## SrMnCoAs2 [I-4m2], nickel on the manganese site (Ni_{Mn}), site fraction 1/5
PBEsol results
substitution energy: -0.4 eV

## WGe2 [I4/mmm], Sn substituting for Ge, 1 in 18
r²SCAN results
substitution energy: 1.0 eV

## InCrO2Cl2 [Pmm2], vanadium on the chromium site, site fraction 1/4
rev-vdW-DF2 results
substitution energy: -0.8 eV

## ditantalum silicide [Ibam], gallium on the silicon site (Ga_{Si}), -1% biaxial strain in the (100) plane, 1/8 doping
LDA results
substitution energy: 1.0 eV

## As3SbSeTe5 [P1], iodine on the tellurium site (I_{Te}) (site 4 of 5), site fraction 1/15
PBEsol results
substitution energy: -0.1 eV

## cubic SrTiO3 [Pm-3m], Rb substituting for Sr, 1 in 8
PBEsol results
remark: doubtful
substitution energy: 4.8 eV

## Mo4S3Te5 [Cm], Se substituting for S (site 3 of 3), 1 in 6
r2SCAN+rVV10 results
substitution energy: 0.4 eV

## Si4C3Ge [P-43m], Ga substituting for Si, 1 in 32
PET-MAD-S 1.6 (machine-learned potential) results
substitution energy: 0.5 eV

## Ge2STe [Cm], indium on the germanium site (In_{Ge}) (site 1 of 2), site fraction 1/18
PET-OMat-S (machine-learned potential) results
substitution energy: -0.2 eV

## Ni3Cu3Sb2 [P-4m2], germanium on the antimony site (Ge_{Sb}) (next to 8 Cu and 4 Ni), site fraction 1/8
PBEsol results
substitution energy: -0.4 eV

## wurtzite gallium nitride [P63mc], manganese on the gallium site (Mn_{Ga}), site fraction 1/18
PBE results
remark: doubtful: it includes the strain energy of another functional's geometry
substitution energy: 1.5 eV

## rubidium chloride [R-3m], sulfur on the chlorine site (S_{Cl}), +1% biaxial strain in the (111) plane, 1/16 doping
PBE+D3(BJ) results
remark: doubtful: it includes the strain energy of another functional's geometry
substitution energy: 3.4 eV

## WMoS4 [P-6m2], scandium on the tungsten site (Sc_{W}), site fraction 1/4
PET-OMat-S+D3(BJ) (machine-learned potential) results
substitution energy: -0.2 eV

## dinickel boride [I4/mcm], zinc on the nickel site (Zn_{Ni}), site fraction 1/16
PBEsol results
substitution energy: 0.6 eV

## CsO2 [I4/mmm], F substituting for O, under -2% of biaxial strain in the (001) plane, 1 in 16
PBEsol results
substitution energy: -0.7 eV

## Al6PAs4Sb [P3m1], S substituting for As (site 3 of 4), 1 in 16
PW91 results
remark: doubtful: it includes the strain energy of another functional's geometry
substitution energy: 0.2 eV

## NbVO5 [Pnma], molybdenum on the vanadium site (Mo_{V}), site fraction 1/4
PBE results
substitution energy: 1.7 eV

## NiCuAl5 [R3m], Zn substituting for Al (site 3 of 5), 1 in 20
PBEsol results
substitution energy: 0.1 eV

## Ba2TiSnO6 [Fm-3m], indium on the tin site (In_{Sn}), site fraction 1/4
PET-MAD-S 1.6+D3(BJ) (machine-learned potential) results
substitution energy: 1.5 eV

## CsRbCl2 [P4/mmm], Se substituting for Cl, 1 in 16
MACE-MPA-0 (machine-learned potential) results
substitution energy: 2.9 eV

## CuPt-ordered InGaSb2, cadmium on the indium site (Cd_{In}), site fraction 1/7
PBE results
substitution energy: 0.4 eV

## SnGeSiN4 [Imma], aluminum on the germanium site (Al_{Ge}), site fraction 1/4
PET-OMat-S (machine-learned potential) results
substitution energy: -1.5 eV

## Ti2AgCu [P4mm], zirconium on the titanium site (Zr_{Ti}) (next to 2 Ag, 4 Cu and 8 Ti), site fraction 1/16
PBEsol results
substitution energy: 0.2 eV

## HfSnSe4 [P-3m1], Te substituting for Se (next to 3 Hf), 1 in 16
PBE+D3(BJ) results
substitution energy: 0.8 eV